Compound; Symmetry; Case; Method; Remark; Ionization potential [eV]
(110) Sr2SnO4 surface; Cmce, No. 64; 10.4 Å thick layer; HISS; -; 6.65
Sn2HfSiO6; R3, No. 146; 2D sheet, layer count 3; rMS-RPBEl; doubtful; 4.51
W2Se3Te; -; substitutional S on the Se site (site 1 of 3) in a sheet, 8.33% S doping; HSE03; doubtful; 5.40
UO2Cl; -; sheet; HSE06; -; 7.56